{"compound": "InPt2Mg", "space_group": "I4/mmm", "method": "r²SCAN", "ρ [g/cm³]": 13.33, "avg. NN distance r_NN [Å]": 2.816, "a-axis length [Å]": 4.181, "lattice parameter c [Å]": 7.545, "average distance from the In site to its 12 nearest neighbors [Å]": 2.863}
{"compound": "VSTe", "space_group": "P3m1", "system": "constrained to the SnSTe lattice", "method": "HSE12s", "total magnetic moment per atom [μ_B/atom]": 0.55}
{"compound": "ordered Zr0.25Ti0.75S2", "space_group": "R-3m", "method": "PET-OMAD-S (machine-learned potential)", "formation energy from the elements [eV per atom]": -1.40}
{"compound": "AgSbO2", "space_group": "C2/c", "system": "constrained to the NaSbO2 lattice", "method": "r²SCAN", "remark": "without LO-TO splitting", "highest Γ-point phonon frequency [cm⁻¹]": 598}
{"compound": "WCrCl2F4", "space_group": "C2/m", "method": "HISS", "total magnetic moment per atom [μ_B/atom]": 0.25}
{"compound": "MgBa2S2BrCl", "space_group": "I4mm", "method": "r²SCAN", "hole eff. mass (directional harmonic avg.) [m_e]": 0.821, "frequency of the highest optical mode at Γ in the computed cell [cm⁻¹]": 363.4, "ΔE_mix vs. I4/mmm Ba2MgS2Br2 and I4/mmm Ba2MgS2Cl2 [meV atom⁻¹]": 1.444}
{"compound": "ZnMgGeSe2S2", "space_group": "C2", "method": "PBEsol", "electron band mass [m_e]": 0.21}
{"compound": "Mg4CdS4Se", "space_group": "I-4m2", "method": "PBEsol", "bulk modulus K [GPa]": 56}
{"compound": "Cd2Zn3S2Te3", "space_group": "Cm", "method": "PET-MAD-S 1.6 (machine-learned potential)", "modulus of rigidity (Hill average) [GPa]": 21.32, "E_VRH [GPa]": 56.04, "frequency of the highest optical mode at Γ in the computed cell [cm⁻¹]": 293.9, "ΔE_mix vs. Imm2 Cd5S2Te3 and Imm2 Zn5S2Te3 [meV atom⁻¹]": 3.714, "Voigt-Reuss-Hill Poisson ratio ν_VRH": 0.314, "isotropic aggregate V_P [km/s]": 3.841}
{"compound": "Ge7Si", "space_group": "Cm", "method": "MACE-MPA-0 (machine-learned potential)", "remark": "without LO-TO splitting", "highest Γ-point phonon frequency [cm⁻¹]": 344}
{"compound": "CdSiF6", "space_group": "Fm-3m", "method": "HSE06", "theoretical band gap [eV]": 7.40}
{"compound": "Hg3K6O", "space_group": "C2/m", "method": "r²SCAN", "formation energy from the elements [eV per atom]": -0.47}
{"compound": "ordered TiGa0.5Al1.5", "space_group": "Cmmm", "method": "r²SCAN", "atomic volume [Å³/atom]": 15.6}
{"compound": "ordered Ge0.5Si1.5C3", "space_group": "Cm", "method": "r²SCAN", "atomic volume [Å³/atom]": 9.8}
{"compound": "BNbO4", "space_group": "I-4", "system": "constrained to the BVO4 lattice", "method": "HSEsol", "theoretical band gap [eV]": 6.04}
{"compound": "ZrYAs", "space_group": "P4/nmm", "method": "HSE06", "electronic DOS in a window of about ±0.2 eV centered on the Fermi energy [states/eV per atom]": 0.714, "modulus of rigidity (Hill average) [GPa]": 57.31, "E_VRH [GPa]": 144.2, "elastic modulus C11 [GPa]": 146.4, "elastic modulus C12 [GPa]": 90.72, "elastic modulus C13 [GPa]": 56.19}
{"compound": "alpha-titanium", "space_group": "P63/mmc", "system": "uniaxial strain ∥ [11-20]: -1%", "method": "PBEsol", "min. optical phonon freq. at Γ (imag. as negative) [cm⁻¹]": 125.3}
{"compound": "Al3Ir4Mo", "space_group": "P4/mmm", "method": "HSE06", "theoretical band gap [eV]": 0.00}
{"compound": "CoAuSe2", "space_group": "P63/mmc", "method": "HSE06", "remark": "without LO-TO splitting", "highest Γ-point phonon frequency [cm⁻¹]": 337}
{"compound": "Ag2MgGeS4", "space_group": "P-42m", "method": "PBEsol", "remark": "without LO-TO splitting", "highest Γ-point phonon frequency [cm⁻¹]": 353}
{"compound": "Al5Nb3", "space_group": "Cmmm", "method": "HSE06", "theoretical band gap [eV]": 0.00}
{"compound": "Sr4SbBiO", "space_group": "I4mm", "system": "constrained to the Ba4SbBiO lattice", "method": "SevenNet-0 (machine-learned potential)", "remark": "without LO-TO splitting", "highest Γ-point phonon frequency [cm⁻¹]": 293}
{"compound": "Cd2HgS2Se", "space_group": "Imm2", "method": "r²SCAN", "remark": "without LO-TO splitting", "highest Γ-point phonon frequency [cm⁻¹]": 274}
{"compound": "Ni2PdCo", "space_group": "R3m", "system": "(0001)-plane biaxial strain: +2.4%", "method": "EAM (force field)", "atomic volume [Å³/atom]": 12.5}
{"compound": "ZnCd2SeTe2", "space_group": "P3m1", "method": "Stillinger-Weber (force field)", "elastic modulus C44 [GPa]": 22.37, "Voigt-Reuss-Hill Poisson ratio ν_VRH": 0.294, "isotropic aggregate V_P [km/s]": 3.783, "polycrystalline transverse sound velocity [km/s]": 2.043, "Debye temperature derived from elastic moduli [K]": 218.5}
{"compound": "Hf3MgO4", "space_group": "Pm-3m", "method": "MACE-MPA-0 (machine-learned potential)", "formation energy from the elements [eV per atom]": -2.31}
{"compound": "Ga2ZnAuSr", "space_group": "I-4m2", "method": "vdW-DF-cx", "formation energy from the elements [eV per atom]": -0.52}
{"compound": "AlRe6Ge", "space_group": "Pm-3", "method": "HSE06", "min. optical phonon freq. at Γ (imag. as negative) [cm⁻¹]": 29.76}
{"compound": "TiW2Ta2", "space_group": "C2/m", "method": "PET-MAD-S 1.6 (machine-learned potential)", "atomic volume [Å³/atom]": 16.9}
{"compound": "MoTiSi2", "space_group": "Pmm2", "method": "r²SCAN+rVV10", "atomic volume [Å³/atom]": 14.4}
{"compound": "VLuYAsO8", "space_group": "I-4m2", "method": "PBEsol", "bulk modulus K [GPa]": 141}
{"compound": "Sn4PbSeTe4", "space_group": "I4mm", "method": "r²SCAN+rVV10", "formation energy from the elements [eV per atom]": -0.34}